Task: estimate the rev-vdW-DF2 result for atomic O on C-precovered Mo(110) (8.9 C/nm²) (surface cell area 1.12 nm²) (remark: the surface itself rearranges; the layer has a lower arrangement that the search missed; may include a further rebuilding of the surface).
Answer: shortest interfacial O–Mo bond, adsorbate O to surface Mo 1.97 Å